Calculated properties

Compound; Space group; Case; Theory; Result
α-Al2O3; R-3c; Hf on Al's site next to Hf on Al's site, charge +1, spin 1/2, about D3 symmetry, nucleus: Al with 6 O at 1.84 to 1.97 Å, 3.27 Å from the atom with the most spin, mean of 6 alike; hybrid DFT (HSE06); "aluminum-27 nuclear quadrupole coupling eQV_zz/h 2.29 MHz; asymmetry parameter of the electric-field-gradient (EFG) tensor 0.30; Voronoi atomic spin population ρ 0.000 electrons"
AlN; -; pair made of B incorporated on the Al sublattice and O incorporated on the N sublattice, charge 0, spin 1/2, about Cs symmetry, nucleus: Al with 4 N at 1.87 to 1.90 Å, 4.82 Å from the atom with the most spin, mean of 2 alike; hybrid DFT (HSE06); "aluminum-27 nuclear quadrupole coupling eQV_zz/h 2.26 MHz; asymmetry parameter of the electric-field-gradient (EFG) tensor 0.54; Voronoi atomic spin population ρ 0.005 electrons; net s-electron spin within the atom's projector augmented-wave sphere 0.002 electrons; p-orbital spin population in the atom's PAW sphere 0.002 electrons"